Calculations on a random alloy of Bi2S1.875Se1.125 in Pnma with HSE06 yield a conduction band edge near k = (0, 0.14, 0) relative to the VBM of 1.93 eV, a conduction band edge near k = (0, 0.26, 0) relative to the VBM of 1.93 eV and a conduction band edge near k = (0.31, 0.31, 0) relative to the VBM of 1.95 eV.
With r2SCAN, we obtain for a (101)-oriented tetragonal BaRh2P2 surface in I4/mmm (terminated by P over Rh) an electron work function of 4.1 eV.